Calculated properties

Crystal & Symmetry & Method & Atomic volume [A^3/atom] \\
\hline
orthorhombic hafnium cadmium carbide Hf$_2$CdC & Cmcm, no. 63 & DFT (PBEsol) & 16.6 \\